First-principles data

Q: What does LDA give for CaTiB₄C₄ in P4/m (-3% biaxial strain in the (001) plane, other dimensions held)?
A: The N(E) within ~0.2 eV of E_F is 0.136 states/eV per atom.

Q: What does PBE give for ordered Ta₀.₅Nb₀.₅C in P6̄m2?
A: The N(E) within ~0.2 eV of E_F is 0.450 states/eV per atom and the mean carrier speed at the Fermi energy is 5.918 10⁵ m/s.

Task: estimate the r²SCAN result for Zr₂V₂WRe in C2/m.
Answer: N(E) within ~0.2 eV of E_F 0.758 states/eV per atom

Task: estimate the vdW-DF result for ordered Hf₀.₈Zr₀.₂N in I4/mmm.
Answer: N(E) within ~0.2 eV of E_F 0.325 states/eV per atom

Task: estimate the r2SCAN+rVV10 result for Ag₂Sn₂C₃ in R3m.
Answer: N(E) within ~0.2 eV of E_F 0.230 states/eV per atom

Task: estimate the PBE result for CuZnF₃ in Cmcm (at 16 GPa) (remark: doubtful).
Answer: N(E) within ~0.2 eV of E_F 0.179 states/eV per atom

Q: What does LDA give for HfZrIr₆B in P4mm?
A: The N(E) within ~0.2 eV of E_F is 0.405 states/eV per atom.

Task: estimate the MS2 result for PtAl₂ (platinum dialuminide) in P4/mmm.
Answer: N(E) within ~0.2 eV of E_F 0.429 states/eV per atom